Computed values

1. amorphous-phase InGaZnO4, O atom (of a hydroxyl; neighbours Ga at 1.95 Å (which has 4 O), In at 2.24 Å (6 O), In at 2.57 Å (5 O); H at 0.969 Å; 0.97 Å from the defect) at interstitial H (charge +1; as a hydroxyl; nearest metals Ga at 2.5 Å, In at 2.6 Å, In at 2.8 Å, Zn at 2.8 Å and Ga at 2.8 Å), spectral broadening 1 eV, measured ZnO peak used as the energy calibration standard: r²SCAN with a full core hole (remark: not checked against measurements; a learned potential made the glass) peak cross-section of the O K-edge absorption (1st of 3 peaks) 1.67 Mb, peak cross-section of the O K-edge absorption (2nd of 3 peaks) 1.07 Mb, peak cross-section of the O K-edge absorption (3rd of 3 peaks) 0.49 Mb